Computed values

NbSi7C8 (Cm) / DFT (r2SCAN) / DOS within ~0.4 eV of EF: 0.172 states/eV per atom
orthorhombic RuCoNi2Si8 (Cmmm, No. 65), +1.5% biaxial strain in the (001) plane / DFT (PBE) / DOS within ~0.4 eV of EF: 0.282 states/eV per atom / energy difference ΔE with respect to the unstrained lattice: 3.882 meV atom⁻¹ / half-trace of the in-plane stress tensor (compression negative): 3.125 GPa
trigonal TaVCN (P31m, No. 157) / revTPSS / DOS within ~0.4 eV of EF: 0.619 states/eV per atom
Hf3Nb2Se10 (I4/mmm) / DFT (r2SCAN) / DOS within ~0.4 eV of EF: 0.743 states/eV per atom
monoclinic ZrWSn2S8 (C2/m, No. 12), +1.12% shear strain between [010] and [001] / DFT (r2SCAN) / DOS within ~0.4 eV of EF: 0.357 states/eV per atom / energy difference ΔE with respect to the unstrained lattice: 0.163 meV atom⁻¹ / shearing stress (τ): 0.200 GPa
monoclinic Ge5C7 (Cm, No. 8), -1.5% biaxial strain in the (010) plane / DFT (LDA) / DOS within ~0.4 eV of EF: 0.140 states/eV per atom
K2W3O9 (P-3m1), -1.5% uniaxial strain along [11-20], other dimensions held / DFT (PBE) / DOS within ~0.4 eV of EF: 0.161 states/eV per atom
orthorhombic CuSnO2 (Pmm2, No. 25) / rev-vdW-DF2 / DOS within ~0.4 eV of EF: 0.378 states/eV per atom / spin polarisation of the electronic states near the Fermi level: 1.84 % / largest local magnetic moment (spin contribution): 0.390 μ_B
trigonal HfTiN2 (P3m1, No. 156) / DFT (PBE) / DOS within ~0.4 eV of EF: 0.375 states/eV per atom
Fe3PtPdNi (Amm2) / DFT (PBE) / DOS within ~0.4 eV of EF: 0.784 states/eV per atom / spin polarisation of the electronic states near the Fermi level: -51.87 % / largest local magnetic moment (spin contribution): 2.916 μ_B
NbAsP (Cm), -2.25% uniaxial strain along [010] / PW91 / DOS within ~0.4 eV of EF: 0.157 states/eV per atom
NbPt3S6Se2 (P2/m) / r2SCAN+rVV10 (remark: doubtful) / DOS within ~0.4 eV of EF: 0.333 states/eV per atom
hexagonal Si3C2Ge (P63mc, No. 186) / r2SCAN+D3(BJ) / DOS within ~0.4 eV of EF: 0.210 states/eV per atom
TaTi7Si8 (Pmmm) / DFT (PBE) / DOS within ~0.4 eV of EF: 0.604 states/eV per atom
HfWN2 (P-6) / DFT (PBEsol) / DOS within ~0.4 eV of EF: 0.134 states/eV per atom
trigonal Nb2W2Se5Te3 (P3m1, No. 156), +1% biaxial strain in the (0001) plane / rSCAN / DOS within ~0.4 eV of EF: 0.398 states/eV per atom
rhombohedral Nb3Mo3Co7 (R3m, No. 160), -2% uniaxial strain along [0001] / DFT (PBE) / DOS within ~0.4 eV of EF: 1.249 states/eV per atom / energy difference ΔE with respect to the unstrained lattice: 6.679 meV atom⁻¹ / uniaxial tensile stress (negative in compression): -8.241 GPa
monoclinic Pb3Si4C5Ge2 (Cm, No. 8), on the lattice of Sn3Si4C5Ge2 / DFT (r2SCAN) / DOS within ~0.4 eV of EF: 0.221 states/eV per atom
Nb5P6 (P63/mcm) / LAK / DOS within ~0.4 eV of EF: 0.413 states/eV per atom
rhombohedral Fe2CO (R-3m, No. 166), no spin / DFT (PBEsol) / DOS within ~0.4 eV of EF: 1.490 states/eV per atom
trigonal HfSi5C3Ge3 (P3m1, No. 156) / DFT (PBEsol) (remark: doubtful) / DOS within ~0.4 eV of EF: 0.320 states/eV per atom
trigonal Cu2SSe (P3m1, No. 156) / rSCAN / DOS within ~0.4 eV of EF: 0.341 states/eV per atom
monoclinic HfNb2C3 (C2/m, No. 12) / DFT (LDA) / DOS within ~0.4 eV of EF: 0.320 states/eV per atom
orthorhombic VAsBr (Cmmm, No. 65), at 4 GPa / DFT (r2SCAN) / DOS within ~0.4 eV of EF: 0.487 states/eV per atom / spin polarisation of the electronic states near the Fermi level: 10.34 % / largest local magnetic moment (spin contribution): 1.858 μ_B
monoclinic WReS4 (P21/m, No. 11) / DFT (LDA) / DOS within ~0.4 eV of EF: 0.327 states/eV per atom
trigonal PtMo2ReS8 (P3m1, No. 156) / PBE+D3(BJ) / DOS within ~0.4 eV of EF: 0.431 states/eV per atom / spin polarisation of the electronic states near the Fermi level: 4.37 % / largest local magnetic moment (spin contribution): 0.198 μ_B
monoclinic NbWTi2O8 (Cm, No. 8), +0.5% biaxial strain in the (001) plane / DFT (PBEsol) / DOS within ~0.4 eV of EF: 0.239 states/eV per atom / energy difference ΔE with respect to the unstrained lattice: 0.682 meV atom⁻¹ / half-trace of the in-plane stress tensor (compression negative): 1.919 GPa
monoclinic Nb3AsP2 (Cm, No. 8), +2.25% biaxial strain in the (001) plane, other dimensions held / DFT (PBE) / DOS within ~0.4 eV of EF: 0.315 states/eV per atom / energy difference ΔE with respect to the unstrained lattice: 19.53 meV atom⁻¹ / half-trace of the in-plane stress tensor (compression negative): 8.262 GPa
monoclinic ZrTiNb4N6 (C2, No. 5), at 9 GPa / DFT (r2SCAN) / DOS within ~0.4 eV of EF: 0.349 states/eV per atom
monoclinic Ta4Ti3C7 (Cm, No. 8), -3% biaxial strain in the (001) plane / DFT (PBEsol) / DOS within ~0.4 eV of EF: 0.289 states/eV per atom / half-trace of the in-plane stress tensor (compression negative): -22.08 GPa
Na5LiSe6 (P-62m) / PBE+D3(BJ) / DOS within ~0.4 eV of EF: 0.265 states/eV per atom
γ-Nb5Si3 / DFT (r2SCAN) / DOS within ~0.4 eV of EF: 0.641 states/eV per atom